PBE run on AsCo3Mn3Sb2 (P-62m, No. 189) finished: average volume per atom = 14.5 Å³/atom
PET-OMat-S (machine-learned potential) run on NiPdSi2 (Pmc21, No. 26) finished: average volume per atom = 13.5 Å³/atom